Calculated properties

At the ωB97X-D3(BJ) level, gaseous [LiI]2 (name: lithium iodide dimer) shows a harmonic wavenumber (mode 1 of 6 in ascending order) of 100 cm-1, a harmonic wavenumber (mode 2 of 6 in ascending order) of 130 cm-1, a harmonic wavenumber (mode 3 of 6 in ascending order) of 312 cm-1, a harmonic wavenumber (mode 4 of 6 in ascending order) of 400 cm-1, a harmonic wavenumber (mode 5 of 6 in ascending order) of 435 cm-1 and a harmonic wavenumber (mode 6 of 6 in ascending order) of 486 cm-1.
At the transition-state theory on optB88-vdW//r2SCAN+rVV10 level, the reaction Ru(EtCp)2 → C14H17Ru* + H* (by C-H scission, and then H2O leaves to the gas; Ru(EtCp)2 = bis(ethylcyclopentadienyl)ruthenium) at a full inhibitor layer of acetylacetone (enol) (bound by Hacac + OH* → C5H7O2* + H2O; 2.8 per nm²) on OH-covered Cu2O(100) (5.6 bridging OH per nm²), a model for native Cu oxide (1.43 nm² cell, gas at 10 Pa) (remark: not checked against measurements; the product can fall back, so it assumes a further step that takes 1 s; with estimated vibrations) shows a log10 of the net rate per site in s⁻¹, ignoring competing reactions (150 °C) of -31.2, a log10 of the net rate per site in s⁻¹, ignoring competing reactions (250 °C) of -25.4 and a log10 of the net rate per site in s⁻¹, ignoring competing reactions (350 °C) of -20.9.
According to RPBE + dilute-defect thermodynamics, Pd2Si (palladium silicide) (P-62m) (0.2 at.% excess Pd) (remark: the same calculation in r2SCAN missed its lab check on diffusion in compounds; the crystal distorts easily, so it may depend on the cell) has an effective activation energy at 300 °C of diffusion by the Pd vacancy, formation plus migration (along c) of 2.01 eV, an effective activation energy at 300 °C of diffusion by the Si vacancy, formation plus migration (along c) of 0.36 eV, an effective activation energy at 300 °C of diffusion by the Pd interstitial, formation plus migration (along c) of 1.34 eV and an effective activation energy at 300 °C of diffusion by the Si interstitial, formation plus migration (along c) of 1.42 eV.
At the CCSD(T)//ωB97X-D3(BJ) level, the loss of CO from InBr3(CO) to give InBr3 in the gas phase (remark: not checked against measurements) shows a bond dissociation energy at 0 K of 0.30 eV.
According to RPBE//r2SCAN+rVV10, the reaction Si2H6(g) → Si2H5* + H* (dissociative adsorption) at the two atoms of one dimer (bare Si and bare Si) on clean Si(001)-(2×1) with a single subsurface As dopant atom just under the site (2.36 nm² cell) (remark: r2SCAN+rVV10 missed its lab check on barriers; a lower path may exist; its electronic state is in doubt) has an activation barrier (from the adsorbed state) of 0.36 eV, a transition-state energy (relative to the separated reactants) of 0.55 eV, a reverse barrier of 1.99 eV and an overall barrier (largest rise from any state to a later one) of 0.55 eV.
At the DD-r2SCAN level, a Mn-on-Si substitution in zinc-blende silicon carbide (in its lowest form at each charge) (remark: not checked against measurements) shows a lowest principal value of the elastic dipole (positive if it expands the crystal) (charge 0) of 2.1 eV, a middle principal value of the elastic dipole (positive if it expands the crystal) (charge 0) of 2.1 eV and a highest principal value of the elastic dipole (positive if it expands the crystal) (charge 0) of 9.6 eV.
At the HSE06 ΔSCF on r2SCAN geometries level, a Ge-on-Ga substitution in β-gallium oxide (charge +1, on the Ga site with 4 O at 1.84 to 1.87 Å, atom: O with 1 Ge at 1.78 Å and 3 Ga at 2.06 to 2.18 Å, 1.8 Å from the defect) (remark: such values missed their lab check) shows a core-level O 1s binding-energy shift (relative to the same site in the perfect crystal) of 0.86 eV and a core-level O 1s binding-energy shift (relative to the mean over O's sites in the perfect crystal) of 0.96 eV.
At the HISS level, a substitutional nitrogen impurity (N_O) in an amorphous oxide of In and Ga in the atomic ratio 1:5 (at an O site originally bonded to Ga at 1.84 Å, Ga at 1.84 Å, Ga at 1.92 Å, Fermi level at the conduction band minimum, against ½N2 and ½O2) (remark: a learned potential made the glass; not checked against measurements, and a related check on crystals missed; one site in one model; includes a lasting rearrangement of the glass) shows a formation energy (charge +1) of 5.95 eV.